Calculated properties

SrCuVO4(OH) [No. 19] | r2SCAN+U | electrons per atom (filled shells, Cu 3d): 9.2 | band centre from the valence band top (filled shells, Cu 3d): -3.11 eV | electrons per atom (filled shells, V 3d): 2.9 | band centre from the valence band top (filled shells, V 3d): -3.25 eV | electrons per atom (filled shells, O 2p): 5.0 | band centre from the valence band top (filled shells, O 2p): -2.46 eV
Y3NiIn3Ga2 intermetallic [No. 189] | r2SCAN | electrons per atom (filled shells, Y 4d): 2.1 | band centre from the Fermi level (filled shells, Y 4d): -2.19 eV | electrons per atom (filled shells, Ni 3d): 8.9 | band centre from the Fermi level (filled shells, Ni 3d): -1.86 eV | electrons per atom (filled shells, In 5s): 1.0 | band centre from the Fermi level (filled shells, In 5s): -6.36 eV
La2IrO5 (lanthanum iridium oxide) [No. 87] | r2SCAN | electrons per atom (filled shells, O 2p): 4.8 | band centre from the valence band top (filled shells, O 2p): -3.11 eV
Ba2RhCu2 intermetallic [No. 166] | r2SCAN+rVV10 | electrons per atom (filled shells, Ba 5p): 6.0 | band centre from the Fermi level (filled shells, Ba 5p): -14.40 eV | electrons per atom (filled shells, Rh 4d): 8.8 | band centre from the Fermi level (filled shells, Rh 4d): -2.11 eV | electrons per atom (filled shells, Cu 3d): 9.8 | band centre from the Fermi level (filled shells, Cu 3d): -3.19 eV
Y5Ru2Sn intermetallic [No. 140] | r2SCAN | electrons per atom (filled shells, Sn 5p): 3.3 | band centre from the Fermi level (filled shells, Sn 5p): -2.18 eV
Rb2AgAsS4 [No. 2] | r2SCAN+rVV10 | electrons per atom (filled shells, As 4p): 2.7 | electrons per atom (filled shells, S 3p): 4.8 | band centre from the valence band top (filled shells, S 3p): -2.05 eV
Cd3(TeO3)2Cl2 [C2/m] | r2SCAN+rVV10 | electrons per atom (filled shells, Cd 4d): 9.9 | band centre from the valence band top (filled shells, Cd 4d): -6.52 eV | electrons per atom (filled shells, Te 5s): 1.3 | band centre from the valence band top (filled shells, Te 5s): -8.17 eV | electrons per atom (filled shells, Te 5p): 2.0 | band centre from the valence band top (filled shells, Te 5p): -4.07 eV
HgSb2F12 [No. 2] | r2SCAN+rVV10 | electrons per atom (filled shells, Hg 5d): 9.9 | band centre from the valence band top (filled shells, Hg 5d): -2.99 eV | electrons per atom (filled shells, Sb 5s): 0.6 | band centre from the valence band top (filled shells, Sb 5s): -7.06 eV | electrons per atom (filled shells, Sb 5p): 0.8 | band centre from the valence band top (filled shells, Sb 5p): -3.62 eV